DFT (r2SCAN) run on Zr4GeC2S (P-6m2) finished: elastic stiffness C11 = 282 GPa, elastic stiffness C12 = 91.4 GPa, elastic stiffness C13 = 100 GPa, elastic stiffness C33 = 297 GPa, elastic stiffness C44 = 121 GPa